Calculated properties

compound, symmetry, case, theory, result, expt.
K2AuCuSe2, No. 12, +0.75% biaxial strain in the (010) plane, r2SCAN meta-GGA, volume 31.5 Å³/atom, -
Ni2Pd4Ge3, No. 38, +1% biaxial strain in the (001) plane, r2SCAN meta-GGA, density of states within about 0.2 eV of the Fermi level 0.298 states/eV per atom, -
Mo2VTe4, No. 2, -, PET-OMat-S (machine-learned potential), formation energy -0.15 eV/atom, -
Ba3Bi2Sb4, No. 15, -, DFT (PBEsol), density 6.526 g/cm³; mean distance to the nearest neighbour 3.128 Å; lattice constant a 15.41 Å; lattice constant b 12.88 Å; lattice constant c 6.789 Å; β of the conventional cell 95.84 °, -
RbAmO2F2, R-3m, +0.75% biaxial strain in the (11-20) plane, DFT (PBEsol), "largest spin moment on one atom 3.398 μB; energy relative to the unstrained cell 0.442 meV/atom; mean in-plane stress, positive in tension 0.541 GPa", -
ZrCrSi4C6, No. 25, -1% uniaxial strain along [001], DFT (PBEsol), net magnetic moment 0.05 μB/atom, -
Cu2CoTiSe4, I-42m, -, DFT-LDA, density of states within about 0.2 eV of the Fermi level 0.691 states/eV per atom; spin polarisation near the Fermi level -90.18 %; largest spin moment on one atom 2.076 μB, -
YbFe2Ge2, I4/mmm, no spin, r2SCAN meta-GGA, lattice constant a 3.986 Å; lattice constant c 9.917 Å, "YbFe2Ge2 (CeAl2Ga2 type, I4/mmm): a = 3.924, c = 10.503 Å"